Fm-3m PbF2(110) on Ia-3 La2O3(110); r2SCAN+rVV10; W_sep: 1.48 J m⁻²; minimum interfacial distance: 2.28 Å; interfacial dipole: 1.41 eV
YPt3(100) on NaI(100); r2SCAN+rVV10 (remark: this method failed a lab check: work of separation); W_sep: 0.786 J m⁻²
hexagonal CdS(10-10) on LaOBr(001); r2SCAN+rVV10; W_sep: 0.278 J m⁻²; minimum interfacial distance: 3.44 Å; interfacial dipole: 0.0336 eV
TaGe2(10-10) on NaF(100); r2SCAN+rVV10 (remark: this method failed a lab check: work of separation); W_sep: 0.842 J m⁻²